Compound; Space group; Functional; Result
CuScOS; #17; r²SCAN; "average net Bader charge per Cu atom 0.36 e; average net Bader charge per Sc atom 2.03 e; average net Bader charge per O atom -1.36 e; average net Bader charge per S atom -1.02 e"
Pr2Co2I; #194; r2SCAN+rVV10; "average net Bader charge per Pr atom 1.37 e; average net Bader charge per Co atom -0.95 e; average net Bader charge per I atom -0.84 e"
CuMn4GaSe8; #216; r²SCAN; "average net Bader charge per Cu atom 0.49 e; average net Bader charge per Mn atom 1.20 e; average net Bader charge per Ga atom 1.08 e; average net Bader charge per Se atom -0.79 e"
CuSbOTe; #57; r²SCAN; "average net Bader charge per Cu atom 0.22 e; average net Bader charge per Sb atom 1.57 e; average net Bader charge per O atom -1.28 e; average net Bader charge per Te atom -0.52 e"
HfNbMnCo; #216; r²SCAN; "average net Bader charge per Hf atom 1.31 e; average net Bader charge per Nb atom 0.69 e; average net Bader charge per Mn atom -0.99 e; average net Bader charge per Co atom -1.01 e"
La2BiAs3; Imm2; r2SCAN+rVV10; "average net Bader charge per La atom 1.68 e; average net Bader charge per Bi atom 0.69 e; average net Bader charge per As atom -1.35 e"
CrFeRuSi; #216; r²SCAN; "average net Bader charge per Cr atom 0.88 e; average net Bader charge per Fe atom -0.17 e; average net Bader charge per Ru atom -0.99 e; average net Bader charge per Si atom 0.28 e"
LaAuPb; #194; r²SCAN; "average net Bader charge per La atom 1.60 e; average net Bader charge per Au atom -1.02 e; average net Bader charge per Pb atom -0.58 e"
Hf2AgZn3; #69; r²SCAN; "average net Bader charge per Hf atom 1.34 e; average net Bader charge per Ag atom -1.04 e; average net Bader charge per Zn atom -0.55 e"
CaAu6In; Amm2; r²SCAN; "average net Bader charge per Ca atom 1.43 e; average net Bader charge per Au atom -0.38 e; average net Bader charge per In atom 0.85 e"
Ir2TaSi; #63; r²SCAN; "average net Bader charge per Ir atom -1.36 e; average net Bader charge per Ta atom 1.65 e; average net Bader charge per Si atom 1.07 e"
Y2Au15In2; #166; r²SCAN; "average net Bader charge per Y atom 1.95 e; average net Bader charge per Au atom -0.34 e; average net Bader charge per In atom 0.59 e"
TlIBr3; P-1; r2SCAN+rVV10; "average net Bader charge per Tl atom 0.72 e; average net Bader charge per I atom 0.54 e; average net Bader charge per Br atom -0.42 e"
Mg3Ta2O8; #64; r²SCAN; "average net Bader charge per Mg atom 1.77 e; average net Bader charge per Ta atom 2.83 e; average net Bader charge per O atom -1.37 e"
Mn7AuN2; #123; r²SCAN; "average net Bader charge per Mn atom 0.68 e; average net Bader charge per Au atom -1.41 e; average net Bader charge per N atom -1.67 e"
ScAg2Zn10; Fmmm; r²SCAN; "average net Bader charge per Sc atom 1.54 e; average net Bader charge per Ag atom -0.44 e; average net Bader charge per Zn atom -0.07 e"